Simulation summary

| Compound | System | Theory | Remark | log10 r (r in s⁻¹ per free site) from the gas phase at 1 Torr, 25 °C | log10 r (r in s⁻¹ per free site) from the gas phase at 1 Torr, 250 °C | log10 r (r in s⁻¹ per free site) from the gas phase at 1 Torr, 600 °C | log10(k/s⁻¹) from the adsorbed state at 25 °C |
|---|---|---|---|---|---|---|---|
| Si(111) covered by 1 ML H (one per top Si atom) | etch step (*Si)3SiH + H2O(g) → (*Si)3Si(OH) + H2(g) (H2O replacing H), lateral cell area of 1.15 nm² | transition-state theory on ωB97M-V//r2SCAN+rVV10 with a CCSD(T) cluster correction | r2SCAN+rVV10 missed its lab check on barriers | -24.8 | -13.1 | -6.6 | -18.1 |